We ran r²SCAN on Co7Al (Fm-3m) and found that its magnetization M is 1.4 μB/atom.